Calculated properties

When B3CrNb [C2/m] (2 + 2 superlattice) is calculated with DFT (PBEsol), the formation energy is -0.60 eV per atom.
When an ultrathin sheet of AsCo2Te2 is calculated with r2SCAN+D3(BJ), the lattice constant a is 3.589 Å, the mean distance to the nearest neighbour is 2.451 Å and the height between the outermost atoms is 5.314 Å.